Simulation summary

formula, system, method, remark, result
"Si(100)-(2×1), with one OH and one H on each dimer, and every OH on the same side of the row", "one impact of a neutral 25 eV Ar atom, incident along the normal, aimed at a point 0.1 Å from the highest Si atom, on a line that passes 0.97 Å from H 2.0 Å above the top and 0.73 Å from O 1.5 Å above the top, slab at 0 K, depths below the host's highest atom, negative above it", r2SCAN molecular dynamics, "the total energy wasn't well conserved; one trajectory, not a mean", "E_kin,proj(t = 1.2 fs) 25.01 eV; E_kin,proj(t = 7.1 fs) 24.88 eV; E_kin,proj(t = 13 fs) 23.44 eV; E_kin,proj(t = 20.3 fs) 15.26 eV; E_kin,proj(t = 21.4 fs) 13.80 eV; E_kin,proj(t = 29.2 fs) 8.50 eV"
restructured model of amorphous Si3N4 containing NH2 and NH, "one impact of a neutral 50 eV Ar atom, incident 55° off normal, on a line 1.34 Å from H 2.4 Å below the top and 1.36 Å from N 3.0 Å below the top, slab at 0 K, depth measured down from the highest host atom, negative above it", r2SCAN molecular dynamics, "one trajectory, not a mean; a learned potential made the glass", "E_kin,proj(t = 26.6 fs) 38.64 eV; E_kin,proj(t = 31.4 fs) 37.32 eV; E_kin,proj(t = 43.6 fs) 20.09 eV; E_kin,proj(t = 48.8 fs) 13.90 eV; E_kin,proj(t = 83.6 fs) 12.15 eV; E_kin,proj(t = 117.3 fs) 12.44 eV"